| Crystal | Space group | Case | Method | Remark | Result |
|---|---|---|---|---|---|
| amorphous indium-zinc oxide (2:1 In:Zn) | - | Zn atom (bonded to 5 O; to 4 O without the defect; 2.00 Å from the defect) at an O vacancy (charge +2; the missing O was bonded to 1 In and 3 Zn; nearest metals Zn at 2.0 Å, Zn at 2.0 Å, Zn at 2.3 Å, In at 2.7 Å and In at 3.3 Å) | r2SCAN meta-GGA | not checked against measurements; a learned potential made the glass; without the cell's charged background, about 0.2 eV higher per unit of positive charge; with the core hole its sign may differ | Zn 1s binding energy shift without final-state effects, relative to the Zn average in the defect-free film 0.36 eV; defect-induced initial-state shift in the Zn 1s binding energy of the same atom 0.05 eV |
| amorphous In-Ga-Zn oxide (In:Ga:Zn = 2:1:3) | - | O atom (bonded to 1 In, 1 Ga and 2 Zn; 3.04 Å from the defect) at an O vacancy holding one H (charge -1; as H on metal; the missing O was bonded to 1 In, 2 Ga and 1 Zn; nearest metals Ga at 1.3 Å, In at 1.7 Å, Zn at 2.7 Å, Ga at 3.1 Å and Zn at 3.3 Å) | r2SCAN meta-GGA | not checked against measurements; a learned potential made the glass; metals trap two of the electrons, and in HSE06 such forms are almost never as stable as charge +1; without the cell's charged background, about 0.2 eV higher per unit of positive charge; with the core hole its sign may differ | O 1s binding energy shift without final-state effects, relative to the O average in the defect-free film 0.43 eV; defect-induced initial-state shift in the O 1s binding energy of the same atom -0.20 eV |
| dissociation of gaseous Ir(CO)2(NO) into Ir(CO)(NO) and CO | - | - | B2GP-PLYP-D3(BJ)//ωB97X-D3(BJ) | not checked against measurements | bond dissociation energy at 0 K 1.37 eV |
| Ru (ruthenium) | P63/mmc, #194 | (0001) cleavage with B occupying interstitial sites on the fracture plane, 3.95 B per nm² or 1 per 4 primitive cells of the plane, neutral cell, cut between atomic planes 2.13 Å apart | r2SCAN meta-GGA | - | decohesion stress at 0.25 Å opening without atomic relaxation 29.1 GPa; decohesion stress at 0.45 Å opening without atomic relaxation 36.9 GPa; decohesion stress at 0.59 Å opening without atomic relaxation 38.1 GPa; decohesion stress at 0.65 Å opening without atomic relaxation 37.9 GPa; decohesion stress at 0.9 Å opening without atomic relaxation 34.0 GPa; decohesion stress at 1.4 Å opening without atomic relaxation 21.1 GPa |
| parallel bilayer of ZrS2 on H-MoTe2 midway between AbA BcA and AbA CaB stacking | - | sites lettered from the bottom, anions in capitals, strained to a common lattice | HSE06-D3(BJ) on r2SCAN+rVV10 geometries | not checked against measurements; sensitive to the layer spacing, which this method didn't relax | stacking energy referenced to AbA BcA 46.09 meV per unit cell |
| amorphous In-Ga-Zn-O (In:Ga:Zn = 2:2:1) | - | O atom (bonded to 1 In and 2 Ga at 1.86 to 2.11 Å), defect-free, quenched sample 5 | r2SCAN with semicore states | such values missed their lab check; a learned potential made the glass | ¹⁷O NMR quadrupolar coupling parameter C_Q 4.34 MHz |
| α-quartz SiO2(0001) slab at a geminal hydroxyl coverage of 9.7 OH/nm² | - | etch step (*O)SiF3 + HBr(g) → *OH + SiBrF3(g) (HBr breaking the last Si-O back bond; once the site has reacted with 1 HF), 1.44 nm² cell | transition-state theory on HSE06-D3(BJ)//r2SCAN+rVV10 with a ωB97M-V cluster correction | r2SCAN+rVV10 missed its lab check on barriers | decadic logarithm of the barrier-crossing frequency per vacant site in s⁻¹ from the gas at 1 Torr and 25 °C -23.2; decadic logarithm of the barrier-crossing frequency per vacant site in s⁻¹ from the gas at 1 Torr and 250 °C -12.3; decadic logarithm of the barrier-crossing frequency per vacant site in s⁻¹ from the gas at 1 Torr and 600 °C -6.5; log₁₀ of the surface reaction rate constant k (s⁻¹) from the adsorbed state at 25 °C -16.5; log₁₀ of the surface reaction rate constant k (s⁻¹) from the adsorbed state at 250 °C -4.2 |
| decomposition of surface-bound CO2 to surface-bound CO and O on Ir(111) with 3.9 coadsorbed CH per nm² | - | 1.03 nm² cell | rev-vdW-DF2 | not checked against measurements | energy change of the surface reaction, each species adsorbed on its own -0.34 eV |